Simulation summary

r²SCAN run on near-interfacial V_O defect containing 2 added H atoms, a-HfO2 on a-Al2O3, 0.1 Å into the amorphous Al2O3 from interface 1 (remark: one site in one model; not checked against measurements) finished: energy gained by binding 2 separate interstitial H atoms from 5.8 Å into a-HfO2 (positive if bound), EF at the bottom of the a-HfO2 conduction band = 0.29 eV